DFT results

[MACE-MPA-0 (machine-learned potential)] Mg2O6SiTi (R3): elastic constant C44 = 77.13 GPa, Poisson's ratio (Hill average) = 0.264, longitudinal speed of sound in a polycrystal = 8.852 km/s, transverse speed of sound in a polycrystal = 5.015 km/s, elastic Debye temperature = 776.0 K
[PBE0] CdHgSSe (P3m1): calculated band gap = 1.10 eV
[LDA] CSi3Sn2 (P3m1), biaxially strained by +1.5% in the (0001) plane: density of states within about 0.2 eV of the Fermi level = 0.120 states/eV per atom, energy relative to the unstrained cell = 4.765 meV/atom, mean in-plane stress, positive in tension = 2.583 GPa
[PBE0] AlBN2 (Pmm2), P = 1.5 GPa: calculated band gap = 4.40 eV